Simulation summary

compound, system, method, remark, result
the reaction Cu(acac)2* → Cu(acac)* + acac* on Al-terminated θ-CuAl2(001) precovered with 1.1 acac per nm², "1.83 nm² cell, acac: acetylacetonate", rev-vdW-DF2, "the barrier may be far too high, as the path may not begin at the reactant's lowest pose; the surface itself rearranges", "copper-oxygen distance in the activated complex (bond being broken) 3.79 Å; ν_imag of the transition state (magnitude, slab frozen) 78 cm⁻¹; net adsorbate charge at the transition state from Bader analysis -3.54 e; ZPVE correction to the forward barrier height -0.01 eV"
an O vacancy near the interface of SiO2 on the polar faces of GaN, "2.7 Å into the amorphous SiO2 from interface 2, the N face, (000-1), of GaN against SiO2, at a site bonded to 2 Si", HISS, one site in one model; shallow levels aren't counted, stable charge state at the VBM of GaN 2 e; thermodynamically stable charge state at EF = E_CBM in GaN 0.00 e